First-principles data

## a-HfO2/a-SiO2 capacitor with TiN(001) top and bottom electrodes and an extra 1.7 O atoms per nm², added O atom (bonded to 1 Ti at 2.02 Å and 2 Hf at 2.08 to 2.09 Å; 2.0 Å into the amorphous HfO2 from the electrode's outer plane) at interstitial O (2.0 Å into the amorphous HfO2 from the electrode's outer plane) in a stack
PBEsol ΔSCF on r2SCAN geometries results
remark: atoms' shifts narrowly missed their lab check; one small model of the interface; includes a wider rearrangement of the stack; atoms move off their sites; the oxide's binding energies are probably too high
O 1s BE (vs. E_F, calibrated to one measured line): 530.61 eV

## hydroxylated α-Al2O3(0001), with 15.3 bridging OH per nm², surface O atom (bonded to 2 Al, and to Al of the adsorbate; accepting an H bond from O; 0.1 Å above the adsorbate-free surface's top heavy atom) beside the adsorbed product of the step O-SiMe3* + Al2Me6 → O-Al2Me5* + SiMe4 (earlier: SiMe3(NMe2) binds at O-H and loses NMe2 as HNMe2), coverage 0.73 per nm²
r2SCAN ΔSCF on r2SCAN+rVV10 geometries results
remark: its lab check passed, but had no case like this; the product may have lower forms
O 1s core-electron binding energy (CEBE) from the adsorbate-free substrate's vacuum level on a scale anchored to one measured line: 534.11 eV
O 1s chemical shift referenced to the substrate's own O 1s line: -0.13 eV
initial-state part of BE(O 1s) − BE(substrate O 1s): -0.39 eV
relaxation contribution to the O 1s chemical shift with respect to the substrate peak: 0.26 eV

## initially pristine wurtzite ZnO(10-10) with HF adsorbed at 6.0 nm⁻², removal of one surface atom as H2O(g), 1.34 nm² cell
r2SCAN+rVV10 results
remark: not checked against measurements; a rebuilt layer, which a real surface needn't reach; an upper bound
ΔE_removal at the most favorable site found, with any ligands drawn from the surface: 1.55 eV

## substitutional hydrogen on an oxygen site, H_O, in amorphous indium gallium zinc oxide (In:Ga:Zn = 1:2:1), charge -1, with H bonded to In at 1.78 Å, Zn at 1.94 Å, Ga at 2.11 Å, and 2.36 Å from the nearest O
r²SCAN results
remark: a learned potential made the glass; this method's wavenumbers just missed their lab check
maximum harmonic vibrational wavenumber of H: 1629 cm^-1
net charge on H by Bader partitioning: -0.44 e

## atomic F on the Si-terminated tetragonal MoSi2(112) surface, 1.2 F atoms/nm², most stable site
rev-vdW-DF2 results
frozen-host frequency of the lowest-lying of the three vibrational modes of the fluorine atom: 108 cm^-1
intermediate frequency among the three frozen-host vibrational modes of the fluorine atom: 124 cm^-1
F vibrational frequency (highest of three modes, frozen lattice): 604 cm^-1

## wurtzite BeO [P63mc], complex formed by an interstitial hydrogen atom and a fluorine substitutional on oxygen, charge 0, atom: F with 2 Be at 1.55 to 1.56 Å, part of the defect
r²SCAN results
ground-state partial charge on fluorine from Bader analysis: -0.93 e

## gaseous AuMe2(PMe3), name: dimethyl(trimethylphosphine)gold
binary-encounter-Bethe (BEB) theory on Hartree-Fock orbitals with an ωB97M-V threshold results
remark: not checked against measurements; Hartree-Fock's electronic state may differ from DFT's
Maxwellian-averaged ionization rate coefficient at an electron temperature of 2 eV: 1.2e-15 m³/s
Maxwellian-averaged ionization rate coefficient at an electron temperature of 3 eV: 6.7e-15 m³/s
Maxwellian-averaged ionization rate coefficient at an electron temperature of 5 eV: 3.6e-14 m³/s
Maxwellian-averaged ionization rate coefficient at an electron temperature of 10 eV: 1.7e-13 m³/s

## gaseous Mg(NH2)(OiPr), name: amido(isopropoxo)magnesium
ωB97M-V//ωB97X-D3(BJ) results
Mg-centred 3s character of the orbital holding the additional electron in the structurally relaxed anion: 54 %
excess-electron MO fraction outside the free atoms' occupied AO shells (optimized anion): 36 %
rms radius of the added electron's orbital at the anion equilibrium geometry: 2.8 angstrom

## V_O in amorphous Ga-Zn-O (Ga:Zn = 1:5 at. ratio), 150-atom sample no. 4
r²SCAN results
remark: a learned potential made the glass; not checked against measurements
long-range migration barrier from the lowest-energy site, charge state +2: 1.31 eV

## *CH4 → *CH3 + *H over Rh(211)
optB88-vdW//rev-vdW-DF2 results
remark: the same calculation in rev-vdW-DF2 missed its lab check
energy barrier for the surface reaction from the adsorbed initial state: 0.52 eV
TS energy vs. gas-phase reactant: 0.27 eV

## amorphous In-Ga-Zn oxide (In:Ga:Zn = 2:3:1), Ga atom (neighbours O at 1.80, 1.85, 1.89 and 1.89 Å; nearest metal Ga at 2.91 Å; 2.92 Å from the defect) at interstitial H (charge +1; as a hydroxyl; nearest metals Ga at 2.6 Å, Zn at 2.6 Å, Ga at 2.6 Å, Ga at 2.9 Å and Ga at 3.3 Å)
LAK ΔSCF on r2SCAN geometries results
remark: not checked against measurements; a learned potential made the glass; without the cell's charged background, about 0.2 eV higher per unit of positive charge
Ga 2p chemical shift in binding energy, referenced to the average of all Ga sites in the defect-free film: 0.55 eV

## a-Si3N4 with 4.3 NH2/nm² and 4.3 NH/nm², MoO2Cl2 adsorbed on a full inhibitor layer of dichlorodimethylsilane (bound by SiMe2Cl2 + H* → SiC2H6Cl* + HCl; 2.6 per nm²), 1.16 nm² cell
HSE06-D3(BJ)//r2SCAN+rVV10 results
remark: not checked against measurements; one patch of a glass that a learned potential made; the slab has a lower form
adsorption energy for molecular (undissociated) adsorption, negative if favorable: -0.98 eV

## loss of OH from TiF(OH)3 to give TiF(OH)2 in the gas phase
r2SCAN-D4//ωB97X-D3(BJ) results
remark: not checked against measurements
bond dissociation energy (BDE) at 0 K: 4.70 eV

## CH3 adsorbed on Ir(111) precovered with 1.9 (EtCp) per nm², 1.61 nm² cell
optB88-vdW//rev-vdW-DF2 results
remark: the same calculation in rev-vdW-DF2 missed its lab check on clean surfaces
adsorption energy E_ads (negative = bound): -2.13 eV

## gaseous Al(CH3CH(CH3)O)(CH2)(CH3)
ωB97X-D3(BJ) results
electric dipole magnitude: 1.12 D

## Y–Si co-doped polar o-phase ZrO2 (Pca2_1) with Y on 6.25% and Si on 3.12% of cation sites, compensated by vacancies on 1.56% of O sites, stress-free, one quasi-random Zr29Y2SiO63 cell, uniform polarization reversal with oxygen crossing the cation planes, through Pbcm
LDA results
remark: the same calculation in r2SCAN+rVV10 missed its lab check; real films switch at far lower fields
intrinsic E_c from the steepest slope of the path (forward): 18.2 MV/cm
intrinsic coercive field from max. dE/dP along the path, backward switching: 17.8 MV/cm

## amorphous In-Ga-Zn-O (In:Ga:Zn = 1:3:2), Ga atom (with a share of the trapped electrons; neighbours O at 1.84, 1.85 and 1.89 Å; nearest metal Ga at 2.87 Å; 1.67 Å from the defect) at an O vacancy (charge 0; the missing O was bonded to 2 Ga and 1 Zn; nearest metals Ga at 1.6 Å, Ga at 1.7 Å, Zn at 1.8 Å, Ga at 3.7 Å and Zn at 3.9 Å)
r²SCAN results
remark: such values missed their lab check; a learned potential made the glass
quadrupole interaction constant C_Q of the ⁷¹Ga nucleus: -15.6 MHz
EFG asymmetry parameter η: 0.46

## 4H-SiC, zinc substitutional on carbon, on the 2b site with 4 Si neighbours at a mean 1.88 Å
HSE06 results
d_NN(Zn–Si) at q = +1: 2.21 angstrom
Zn off-site displacement, q = +1: 0.01 angstrom
d_NN(Zn–Si) at q = 0: 2.14 angstrom
Zn off-site displacement, q = 0: 0.08 angstrom
d_NN(Zn–Si) at q = -1: 2.12 angstrom
Zn off-site displacement, q = -1: 0.06 angstrom

## a-InZnO (In:Zn = 1:5), Zn atom (bonded to 5 O at 1.93 to 2.34 Å), defect-free, quenched sample 2
r2SCAN with semicore states results
remark: such values missed their lab check; a learned potential made the glass
⁶⁷Zn quadrupolar coupling constant C_Q: -20.0 MHz

## amorphous Si3N4 with 4.3 NH2 and 4.3 NH per nm² versus amorphous SiO2 with 4.1 OH per nm², initial uptake of tricarbonyl(1,3-cyclohexadiene)ruthenium with no inhibitor, precursor at 10 Pa
transition-state theory on optB88-vdW//r2SCAN+rVV10 (no better than guessing on published processes) results
remark: r2SCAN+rVV10 missed its lab check on sticking probabilities; first steps on ideal surfaces, not a film's selectivity; one patch of a glass that a learned potential made; the limits are for a further step that takes 1 s or no time; the slab has a lower form; this approach missed its lab check on selectivity; uptake on SiO2 may be too low
lower bound on log₁₀(r_Si3N4/r_SiO2) at 150 °C: -11.7
lower bound on log₁₀(r_Si3N4/r_SiO2) at 250 °C: -9.3
lower bound on log₁₀(r_Si3N4/r_SiO2) at 350 °C: -7.6
upper limit of log10 of the uptake rate on Si3N4 over that on SiO2 at 150 °C: -3.2
upper limit of log10 of the uptake rate on Si3N4 over that on SiO2 at 250 °C: -0.8
upper limit of log10 of the uptake rate on Si3N4 over that on SiO2 at 350 °C: -0.7

## pristine Ru(0001), MoO2Cl2 adsorbed on a full inhibitor layer of pyridine (bound by pyridine → pyridine*; 2.5 per nm²), 1.57 nm² cell, gas at 10 Pa
transition-state theory on rev-vdW-DF2//r2SCAN+rVV10 results
remark: not checked against measurements; the inhibitors move aside, over an unknown barrier; with estimated vibrations
base-10 logarithm of the equilibrium fractional coverage of the intact adsorbate at 400 °C, without reactions: -0.4

## gaseous AsCl2(NHMe)⁺, doublet, cation of: dichloro(methylamino)arsine
ωB97X-D3(BJ) results
remark: the ion is at best metastable
ZPVE: 1.514 eV

## PtSi [Pnma], isolated [010] nanowire with a diameter of 0.86 nm, made, 14 atoms per repeat, as Pt7Si7
RPBE on rescaled r2SCAN geometries results
remark: not checked against measurements; partly reconstructed from the ideal cut
energy per atom relative to the bulk crystal at 0 K: 0.579 eV per atom
effective surface energy γ_eff at 0 K (excess energy per nominal area): 1.30 J m-2

## gas-phase ion-pair formation e⁻ + RhMeF2 → RhF2⁻ + CH3⁺ + e⁻
r2SCAN-D4//ωB97X-D3(BJ) results
remark: not checked against measurements
minimum energy thermochemically required for the reaction at 0 K: 9.68 eV